Simulation summary

PBEsol gives As2GaIn3PSb (space group Pm, No. 6) an energy of mixing from Ga4PAs2Sb and In4PAs2Sb in the Pm structure of -4.393 meV/atom.